Simulation summary

Co2Al2Si3 (space group P-1) was studied in r2SCAN meta-GGA, where its volume equals 14.2 A^3/atom.

Within r2SCAN meta-GGA, Mn3Al (space group P63/mmc) is found to have a volume of 14.5 A^3/atom.